Within DFT-PBE, cubic barium titanate (Pm$\bar{3}$m, no. 221) ([110] axis strained uniaxially by +1.5%) is found to have a calculated smallest direct gap of 1.846 eV. Experimentally, unstrained BaTiO3 (Pm-3m) has a band gap of 3.41 eV (thermal gap from high-temperature equilibrium conductivity (above 600 C), conductivity minimum vs PO2).
Within DFT-PBE, trigonal CdZnO$_2$ (P3m1, no. 156) (biaxial ε$_∥$ = +2.25%, (0001) plane) (remark: doubtful: the gap is so narrow that the bands may be crossed or inverted) is found to have a calculated smallest direct gap of 0.073 eV.
K2Na2PBr (P4mm) was studied in HSE06@PBE, where its calculated smallest direct gap equals 0.859 eV.
Within GW (G0W0 from PBE), orthorhombic SnSiO$_4$ (Cmmm, no. 65) (biaxial ε$_∥$ = +2.4%, (001) plane) is found to have a calculated smallest direct gap of 3.748 eV.
19H-SiC (P3m1) (+2.4% biaxial strain in the (0001) plane, other dimensions held) was studied in HSE06@PBE, where its calculated smallest direct gap equals 4.083 eV. Measurements on unstrained SiC (3C, F-43m) find a smallest direct gap of 6.0 eV (298 K).
trigonal AlSbO$_4$ (aluminum antimonate) (P3$_1$21, no. 152) was studied in HSE06@PBE, where its calculated smallest direct gap equals 4.556 eV.
Within HSE06@PBE, hexagonal B$_4$N$_3$P (P$\bar{6}$m2, no. 187) is found to have a calculated smallest direct gap of 0.378 eV.
Within DFT-PBE, hexagonal LuAlO$_3$ (LuAP) (P6$_3$/mmc, no. 194) is found to have a calculated smallest direct gap of 3.688 eV.
Within HSE06@PBE, rhombohedral Mg$_2$GaIn$_3$O$_8$ (R$\bar{3}$m, no. 166) is found to have a calculated smallest direct gap of 3.538 eV.
Within WC, tetragonal YSc$_2$InN$_4$ (P4/mmm, no. 123) is found to have a calculated smallest direct gap of 0.360 eV.
K2TaNbO6 (P4/mmm) (at 4 GPa) was studied in HSE06@PBE, where its calculated smallest direct gap equals 3.904 eV.
antifluorite lithium selenide (Fm$\bar{3}$m, no. 225) was studied in HSE06@PBE, where its calculated smallest direct gap equals 4.269 eV.
rhombohedral PbTiO$_3$ (lead titanate) (R3m, no. 160) was studied in GW (G0W0 from PBE), where its calculated smallest direct gap equals 4.189 eV.
Within PBE0@PBE, rhombohedral GeSiC$_2$ (R3m, no. 160) is found to have a calculated smallest direct gap of 4.356 eV.
Cd6Se5Te (Cm) was studied in PBE0@PBE, where its calculated smallest direct gap equals 1.791 eV.
trigonal WMo$_3$S$_7$Se (P3m1, no. 156) was studied in PBE+D3(BJ), where its calculated smallest direct gap equals 1.178 eV.
NaLaHf2O6 (I-42m) (-1% uniaxial strain along [001]) was studied in DFT-PBE, where its calculated smallest direct gap equals 4.214 eV.
Within AM05, monoclinic B$_4$As$_3$Sb (Cm, no. 8) ((001)-plane biaxial strain: -3%, cell clamped out of plane) is found to have a calculated smallest direct gap of 1.405 eV.
Within HSE06@PBE, orthorhombic W$_2$TeO$_9$ (Cmmm, no. 65) is found to have a calculated smallest direct gap of 3.096 eV.
Ba2TiZrO6 (P4/mmm) (at 6 GPa) was studied in DFT-PBE, where its calculated smallest direct gap equals 2.078 eV.
Within HSE06@PBE, thortveitite-type indium germanate ((001)-plane biaxial strain: +3%, cell clamped out of plane) is found to have a calculated smallest direct gap of 3.217 eV. As measured, unstrained In2Ge2O7 (C2/m) has a band gap of 4.43 eV.
trigonal SnSSe (P$\bar{3}$m1, no. 164) (biaxial ε$_∥$ = +0.5%, (0001) plane) was studied in PBE+D3(BJ), where its calculated smallest direct gap equals 1.067 eV.
Within DFT-PBEsol, LuYAl2O6 (P4/mmm) (P = 16 GPa) is found to have a calculated smallest direct gap of 3.586 eV.
ScSbSe2Te (R3m) was studied in r2SCAN+rVV10, where its calculated smallest direct gap equals 0.893 eV.